{"formula": "rhombohedral ordered ZnSe₀.₅Te₀.₅", "sg": "R3m, rhombohedral", "case": "biaxially strained by +2.4% in the (0001) plane, cell otherwise fixed", "xc": "AM05", "calculated band gap [eV]": 0.63, "lab value": "unstrained ZnSe0.5Te0.5 (alloy, F-43m): band gap 2.12 eV"}
{"formula": "hexagonal HfV₄C₃", "sg": "P6₃/mmc, hexagonal", "case": "under uniaxial strain of -2% in the [0001] direction", "xc": "optB88-vdW", "calculated band gap [eV]": 0.00}